Simulation summary

crystal  case  functional  remark  thermochemical threshold Eth(0 K) [eV]
gas-phase dissociative ionization e⁻ + GaH(OEt) → Ga(OEt) + H⁺ + 2 e⁻  -  ωB97M-V//ωB97X-D3(BJ)  not checked against measurements  14.45
gas-phase dissociative electron attachment e⁻ + Fe(allyl)2 → Fe(allyl)⁻ + allyl  -  B2GP-PLYP-D3(BJ)//ωB97X-D3(BJ)  not checked against measurements; an electronic state is unsure  2.91
the gas-phase dissociative ionization e⁻ + Rh(hfac)(C2H4)2 → Rh(hfac)(C2H4) + C2H4⁺ + 2 e⁻  hfac: hexafluoroacetylacetonato  PBE0-D3(BJ)//ωB97X-D3(BJ)  not checked against measurements  12.02
the gas-phase dissociative ionization e⁻ + MgO → Mg + O⁺ + 2 e⁻  -  ωB97M-V//ωB97X-D3(BJ)  not checked against measurements; spin-contaminated  15.88
the gas-phase dissociative electron attachment e⁻ + LaO → La⁻ + O  -  r2SCAN-D4//ωB97X-D3(BJ)  not checked against measurements; an atom's spin-orbit lowering may be too small  7.35
gas-phase dissociative electron attachment e⁻ + HfMeCl3 → HfMeCl2 + Cl⁻  -  CCSD(T)//ωB97X-D3(BJ)  not checked against measurements  1.88
the gas-phase dissociative ionization e⁻ + SeMe2 → SeMe⁺ + CH3 + 2 e⁻  -  r2SCAN-D4//ωB97X-D3(BJ)  not checked against measurements  11.25
dissociative electron attachment to gas-phase RuO2(OH)2 producing RuO2(OH)⁻ and OH  -  B2GP-PLYP-D3(BJ)//ωB97X-D3(BJ)  not checked against measurements  0.28
the gas-phase dissociative ionization e⁻ + 1,3,5-C6H3F3 → C6H2F3⁺ (SMILES Fc1[c]c(F)cc(F)c1) + H + 2 e⁻  parent molecule: 1,3,5-trifluorobenzene  r2SCAN-D4//ωB97X-D3(BJ)  -  14.16
electron-impact fragmentation of SiFCl2Br gas into the cation SiCl2Br⁺ and the atomic anion F⁻  -  B2GP-PLYP-D3(BJ)//ωB97X-D3(BJ)  not checked against measurements  10.84
the gas-phase dissociative electron attachment e⁻ + Bi(OH)2 → Bi(OH)⁻ + OH  -  B2GP-PLYP-D3(BJ)//ωB97X-D3(BJ)  not checked against measurements  1.62
gas-phase ion-pair formation e⁻ + BH2(OEt) → BH(OEt)⁺ + H⁻ + e⁻  -  r2SCAN-D4//ωB97X-D3(BJ)  not checked against measurements  9.87
reaction AsF2Br(g) + e⁻ → AsFBr(g) + F⁻(g)  -  r2SCAN-D4//ωB97X-D3(BJ)  not checked against measurements  1.39
dissociative ionization of gaseous FeBr2(CO) to FeBr2⁺ + CO + 2e⁻ by electron impact  -  r2SCAN-D4//ωB97X-D3(BJ)  not checked against measurements  10.00
gas-phase dissociative ionization e⁻ + SiEtCl → SiCl⁺ + C2H5 + 2 e⁻  -  CCSD(T)//ωB97X-D3(BJ)  not checked against measurements  10.26
loss of neutral C2H4 on electron ionization of gas-phase Ni(C2H4) to leave Ni⁺ and 2 free electrons  -  CCSD(T)//ωB97X-D3(BJ)  not checked against measurements; a large triples correction  9.22
the gas-phase ion-pair formation e⁻ + CH3CHFCH3 → iPr⁺ + F⁻ + e⁻  parent molecule: 2-fluoropropane  PBE0-D3(BJ)//ωB97X-D3(BJ)  not checked against measurements  8.89
Te(OH)⁻ + O dissociation channel of electron attachment to an isolated TeO(OH) molecule  -  CCSD(T)//ωB97X-D3(BJ)  not checked against measurements  2.04
gas-phase dissociative ionization e⁻ + HfF4(thf) → HfF3(thf) + F⁺ + 2 e⁻  thf: tetrahydrofuran  B2GP-PLYP-D3(BJ)//ωB97X-D3(BJ)  not checked against measurements  24.39
reaction XeF2(g) + e⁻ → XeF(g) + F⁻(g)  -  ωB97M-V//ωB97X-D3(BJ)  not checked against measurements  -1.12
reaction C2H5(g) + e⁻ → CH3CH(g) + H⁻(g)  parent molecule: ethyl radical  PBE0-D3(BJ)//ωB97X-D3(BJ)  not checked against measurements; a ground state's spin is unsure  3.90
H-atom loss on electron ionization of gaseous SiH2(NH2) (products: SiH(NH2)⁺ + H + 2 e⁻)  -  r2SCAN-D4//ωB97X-D3(BJ)  not checked against measurements  10.63
dissociative electron attachment to gas-phase Zn(allyl) yielding allyl⁻ and Zn  -  ωB97M-V//ωB97X-D3(BJ)  not checked against measurements  -0.46
electron-impact fragmentation of SeOBr gas into the cation SeBr⁺ and the atomic anion O⁻  -  B2GP-PLYP-D3(BJ)//ωB97X-D3(BJ)  not checked against measurements  11.46
gas-phase dissociative electron attachment e⁻ + SnMe3(NHtBu) → SnMe3 + NHtBu⁻  -  ωB97M-V//ωB97X-D3(BJ)  not checked against measurements  2.34
IrI3⁻ + I dissociation channel of electron attachment to an isolated IrI4 molecule  -  r2SCAN-D4//ωB97X-D3(BJ)  not checked against measurements; a ground state's spin is unsure  -1.26
H-atom loss on electron ionization of gaseous HOCO (products: CO2⁺ + H + 2 e⁻)  parent molecule: hydroxyformyl radical  r2SCAN-D4//ωB97X-D3(BJ)  not checked against measurements  13.55
gas-phase dissociative ionization e⁻ + GaMe(OAc) → Ga(OAc)⁺ + CH3 + 2 e⁻  -  CCSD(T)//ωB97X-D3(BJ)  not checked against measurements  10.04
F⁻ formation from gaseous CH2FCF3 by electron-induced ion-pair dissociation, leaving a rearranged CF3CH2⁺ fragment  parent molecule: 1,1,1,2-tetrafluoroethane  B2GP-PLYP-D3(BJ)//ωB97X-D3(BJ)  not checked against measurements  10.24
gas-phase ion-pair formation e⁻ + TiCl3(NHtBu) → TiCl2(NHtBu)⁺ (rearranged) + Cl⁻ + e⁻  -  r2SCAN-D4//ωB97X-D3(BJ)  not checked against measurements  7.92
gas-phase ion-pair formation e⁻ + Ru(CO)4(NMe3) → Ru(CO)3(NMe3)⁻ + CO⁺ + e⁻  -  PBE0-D3(BJ)//ωB97X-D3(BJ)  not checked against measurements  14.52
gas-phase dissociative ionization e⁻ + CuCp(PH3) → Cu(PH3)⁺ + Cp + 2 e⁻  -  B2GP-PLYP-D3(BJ)//ωB97X-D3(BJ)  not checked against measurements  9.61